Calculated properties

Compound & Space group & Case & Functional & Remark & Result \\
\hline
WSi2 & I4/mmm, #139 & at stoichiometry & RPBE + transition-state theory with r2SCAN vibrations & the same calculation in r2SCAN missed its lab check on diffusion in compounds; a lower path may exist; may not be converged with the cell's size & diffusion activation energy Q in the c direction at 300 °C for net transport of entire formula units (not tracer diffusion) 7.90 eV; base-10 logarithm of the formula-unit diffusion coefficient for net, non-tracer transport parallel to c, in cm²/s, at 100 °C -104.2; base-10 logarithm of the formula-unit diffusion coefficient for net, non-tracer transport parallel to c, in cm²/s, at 300 °C -67.0; base-10 logarithm of the formula-unit diffusion coefficient for net, non-tracer transport parallel to c, in cm²/s, at 400 °C -56.6 \\
ReAl6 & Cmcm, #63 & 0.2 at.% Re-rich & r2SCAN + transition-state theory with r2SCAN vibrations & this method missed its lab check on diffusion in compounds; a lower path may exist & diffusion activation energy Q in the a direction at 300 °C for net transport of entire formula units (not tracer diffusion) 2.32 eV; base-10 logarithm of the formula-unit diffusion coefficient for net, non-tracer transport parallel to a, in cm²/s, at 100 °C -33.2; base-10 logarithm of the formula-unit diffusion coefficient for net, non-tracer transport parallel to a, in cm²/s, at 300 °C -22.2; base-10 logarithm of the formula-unit diffusion coefficient for net, non-tracer transport parallel to a, in cm²/s, at 400 °C -19.2; D_0,a(formula unit), net transport, not tracer 0.02 cm²/s; a-axis formula-unit diffusion activation volume for net mass transport, not tracer diffusion -0.26 atomic volumes \\